[HSE06 ΔSCF on r²SCAN geometries] low-density amorphous InGaZnO4 (5.24 g/cm³), O atom (neighbours Ga at 1.85 Å (which has 4 O), Zn at 1.94 Å (4 O), In at 2.15 Å (4 O); 2.47 Å from the defect) at an O vacancy (charge +2; the missing O was bonded to 1 In, 1 Ga and 1 Zn; nearest metals In at 2.3 Å, Zn at 2.4 Å, Ga at 2.8 Å, In at 3.1 Å and Ga at 3.4 Å) (remark: not checked against measurements; a learned potential made the glass; without the cell's charged background, about 0.2 eV higher per unit of positive charge): core-level O 1s binding-energy shift (relative to its element's mean in the defect-free film) = 0.96 eV